First-principles data

According to transition-state theory on r2SCAN+rVV10, an isolated Na adatom on Cl-passivated Si(111) with one Cl per top-layer Si atom (remark: this method missed its lab check on barriers; may depend on the cell and k-mesh; only a scale, as the barrier is under 3 kT) has a jump rate per path along the easiest diffusion direction at 400 °C of 2.4e+11 s⁻¹.
At the transition-state theory on PBEsol level, a single Pt adatom on Ru(10-10) (remark: the same calculation in r2SCAN+rVV10 missed its lab check on barriers) shows a jump rate per path along the easiest diffusion direction at 25 °C of 240000 s⁻¹, a jump rate per path along the easiest diffusion direction at 100 °C of 7.6e+06 s⁻¹, a jump rate per path along the easiest diffusion direction at 250 °C of 4e+08 s⁻¹ and a jump rate per path along the easiest diffusion direction at 400 °C of 3.6e+09 s⁻¹.
According to transition-state theory on r2SCAN+rVV10, a single Cr adatom on Al(100) (remark: this method missed its lab check on barriers) has a jump rate per path along the easiest diffusion direction at 25 °C of 20 s⁻¹, a jump rate per path along the easiest diffusion direction at 100 °C of 3800 s⁻¹, a jump rate per path along the easiest diffusion direction at 250 °C of 1.5e+06 s⁻¹ and a jump rate per path along the easiest diffusion direction at 400 °C of 4.2e+07 s⁻¹.
At the transition-state theory on r2SCAN+rVV10 with PBEsol's prefactor level, a single Co adatom on one layer of pseudomorphic Ir on Rh(111) (remark: not checked against measurements; the program warned about an electronic state; the slab's magnetism may be an artefact; the added element's arrangement is assumed) shows a jump rate per path along the easiest diffusion direction at 25 °C of 2.1e+09 s⁻¹, a jump rate per path along the easiest diffusion direction at 100 °C of 9.4e+09 s⁻¹, a jump rate per path along the easiest diffusion direction at 250 °C of 5.1e+10 s⁻¹ and a jump rate per path along the easiest diffusion direction at 400 °C of 1.3e+11 s⁻¹.
At the transition-state theory on r2SCAN+rVV10 level, Mn_1 on Mo(211) (remark: this method missed its lab check on barriers; the slab's magnetism may be an artefact) shows a jump rate per path along the easiest diffusion direction at 25 °C of 7.6e+06 s⁻¹, a jump rate per path along the easiest diffusion direction at 100 °C of 1e+08 s⁻¹, a jump rate per path along the easiest diffusion direction at 250 °C of 1.9e+09 s⁻¹ and a jump rate per path along the easiest diffusion direction at 400 °C of 9.5e+09 s⁻¹.
At the transition-state theory on r2SCAN+rVV10 level, a homoepitaxial Au adatom on Au(111) under 3% biaxial tensile strain (remark: not checked against measurements; only a scale, as the barrier is under 3 kT) shows a jump rate per path along the easiest diffusion direction at 400 °C of 8.6e+10 s⁻¹.
At the transition-state theory on r2SCAN+rVV10 level, C_1 on Ag(110) (remark: this method missed its lab check on barriers; the adatom is metastable, as it's lower once it enters or rearranges the surface) shows a jump rate per path along the easiest diffusion direction at 25 °C of 1.4e+09 s⁻¹, a jump rate per path along the easiest diffusion direction at 100 °C of 7.3e+09 s⁻¹, a jump rate per path along the easiest diffusion direction at 250 °C of 5e+10 s⁻¹ and a jump rate per path along the easiest diffusion direction at 400 °C of 1.4e+11 s⁻¹.
According to transition-state theory on RPBE, an individual Pt adatom on a one-atom-thick Cu overlayer lattice-matched to its Pt(111) substrate (remark: not checked against measurements; the added element's arrangement is assumed; the prefactor is assumed, and may be tenfold off) has a jump rate per path along the easiest diffusion direction at 25 °C of 8.9e+10 s⁻¹ and a jump rate per path along the easiest diffusion direction at 100 °C of 2.6e+11 s⁻¹.